{"formula": "(NH2 + H)/Si(100)-(2×1) with one pair on every dimer and all pairs oriented alike along the row", "case": "band of the Hf-N stretch of N bonded to two C and Hf (mixed with the motion of the slab's own bonds; the lower in wavenumber of 2 such; one mode per cell) at the reacting site after the step N-H* + Hf(NEtMe)4 → N-Hf(NEtMe)3* + HNEtMe, supercell cross-section 1.2 nm²", "xc": "GGA-PBEsol", "remark": "not checked against measurements; the product may have lower forms; less sure, as it couples to atoms that were held; rough, from few k-points", "in-plane infrared intensity I_x + I_y per cell [km/mol]": 5.4}
{"formula": "amorphous SiO2 with a surface OH density of 4.1 nm⁻²", "case": "band of the bend of OH bonded to Si (the lower in wavenumber of 2 such; 2 modes per cell) at the reacting site before the step O-H* + O-HfBr3* → (O)2HfBr2* + HBr (earlier: HfBr4 binds at O-H and loses Br as HBr), supercell cross-section 1.5 nm²", "xc": "r²SCAN+rVV10", "remark": "not checked against measurements; one small patch, and a learned potential made the glass", "IR intensity per cell with the field normal to the surface [km/mol]": 12}